Simulation summary

The band of the symmetric B-O stretch of OH bonded to B (mixed with the Si-O stretch of O bonded to B and Si; motion of the slab's own bonds; one mode per cell) at the reacting site before the step B-O-H* + HfCl4 → B-O-HfCl3* + HCl (earlier: BCl3 binds at O-H and loses Cl as HCl, then H2O replaces the grafted group's Cl with OH, releasing HCl (twice)) on α-cristobalite SiO2(101) with 4.9 single silanols per nm² (1.6 nm² cell) was studied in rev-vdW-DF2 (remark: such values missed their lab check in r2SCAN+rVV10; less sure, as it couples to atoms that were held), where its harmonic wavenumber equals 733 1/cm.